Calculated properties

- SiH2I2-adsorbed hydroxylated α-Al2O3 (0001) surface, 15.3 bridging OH groups/nm², molecular adsorption, coverage 0.73 nm⁻²: r2SCAN+rVV10 d_min(Si_ads-O_surf) 1.75 Å, d_min(H···I) for O-H···I hydrogen bonds donated by the surface 2.52 Å, largest change in iodine-silicon bond length on adsorption 0.315 Å, largest change in silicon-hydrogen bond length on adsorption -0.007 Å
- SiBr4 on a (2×2)-O overlayer at hcp hollows on Ru(0001), θ_O = 1/4 ML, molecular adsorption, coverage 0.99 nm⁻²: vdW-DF2 (remark: at best metastable, as a reacted form is lower in r2SCAN+rVV10) d_min(Si_ads-O_surf) 1.70 Å